Simulation summary

| compound | symmetry | case | method | result |
|---|---|---|---|---|
| Tl2SbBi | P4/mmm | +2% uniaxial strain along [001], other dimensions held | optB88-vdW | density of states within about 0.2 eV of the Fermi energy 0.522 states/eV per atom; mean Fermi velocity ⟨vF⟩ 6.372 10⁵ m/s |
| TaMoSSe3 | P3m1 | +1% biaxial strain in the (0001) plane | LDA | density of states within about 0.2 eV of the Fermi energy 0.453 states/eV per atom |